Calculated properties

Q: What does r²SCAN give for Sn_Ga in TaV₂Ga (P4/mmm, no. 123) (12.5% Sn)?
A: The lattice parameter along the a axis is 3.217 Å, the unit-cell edge length c is 5.778 Å, the average nearest-neighbor distance at the 14-coordinate dopant site is 2.892 Å and the ΔV_atom/V_atom is 1.416 %.

Task: estimate the MACE-MPA-0 (machine-learned potential) result for V₃Ru₅ (Pbam, no. 55).
Answer: atomic volume 14 Å3/atom

Q: What does HSE06 give for Ba₄AuPSeS (Pm, no. 6)?
A: The lattice parameter along the a axis is 8.077 Å, the b-axis lattice constant is 4.661 Å, the unit-cell edge length c is 15.48 Å, the calculated density is 5.155 g/cc, the ⟨dNN⟩ is 3.228 Å and the angle between the a and c axes of the conventional cell is 100.9 °.

Task: estimate the r²SCAN result for a TlInF₃(0 1 0) slab (C2/m, no. 12) (6.5 Å film).
Answer: ⟨dNN⟩ 2.191 Å, z_max − z_min of the slab's atomic positions 4.792 Å and shortest interatomic distance d_min 2.078 Å